Within DFT (PBEsol), IrRhMo2 [Pmmm, #47] is found to have a D(E) averaged from about 0.2 eV below to about 0.2 eV above EF of 0.512 states/eV per atom, a Fermi-surface average of vF of 5.916 10⁵ m/s, a VRH shear modulus G of 179.2 GPa, a Hill Young's modulus EH of 452.8 GPa, a VRH Poisson's ratio of 0.263 and a polycrystalline longitudinal elastic wave velocity vl of 6.306 km/s.
Within DFT (PBEsol), InAg2 [C2/m, #12] (at the lattice parameters of Mg2In) is found to have a D(E) averaged from about 0.2 eV below to about 0.2 eV above EF of 0.338 states/eV per atom, a ħω_p (directional average) of 7.411 eV and a bulk resistivity × MFP, directional mean of 11.08 10⁻¹⁶ Ω m².
Within r2SCAN+rVV10, NiMn2CoFe2 [P4mm, #99] is found to have a D(E) averaged from about 0.2 eV below to about 0.2 eV above EF of 0.606 states/eV per atom, a spin polarisation of the electronic states near the Fermi level of -50.21 % and a highest spin moment of any atom of 3.615 μB.
Within OFR2, Mo4W3Ta [Pmmm, #47] ((100)-plane biaxial strain: +1.5%, cell clamped out of plane) is found to have a D(E) averaged from about 0.2 eV below to about 0.2 eV above EF of 0.534 states/eV per atom.
TiSc2N3 [Immm, #71] was studied in hybrid DFT (HSE06), where its D(E) averaged from about 0.2 eV below to about 0.2 eV above EF equals 0.188 states/eV per atom.
HgCu2Zr [Fm-3m, #225] (at the lattice parameters of ZrCu2Zn) was studied in DFT (PBEsol), where its D(E) averaged from about 0.2 eV below to about 0.2 eV above EF equals 0.305 states/eV per atom and its Fermi-surface average of vF equals 5.772 10⁵ m/s.
PdNb2Zr2 [I4/mmm, #139] was studied in BLYP, where its D(E) averaged from about 0.2 eV below to about 0.2 eV above EF equals 0.977 states/eV per atom.
WYO4 [Cmmm, #65] ((001) biaxial strain, ε = -1%) was studied in AM05, where its D(E) averaged from about 0.2 eV below to about 0.2 eV above EF equals 0.404 states/eV per atom.
AuTa4C2P [P-6m2, #187] was studied in OFR2, where its D(E) averaged from about 0.2 eV below to about 0.2 eV above EF equals 0.375 states/eV per atom.
Within optB88-vdW, MoZrSi [Fmmm, #69] is found to have a D(E) averaged from about 0.2 eV below to about 0.2 eV above EF of 0.745 states/eV per atom.
Within DFT (r2SCAN), LaNi2P2 [I4/mmm] is found to have a D(E) averaged from about 0.2 eV below to about 0.2 eV above EF of 0.398 states/eV per atom.
Within AM05, InAuY [P-62m, #189] is found to have a D(E) averaged from about 0.2 eV below to about 0.2 eV above EF of 0.353 states/eV per atom.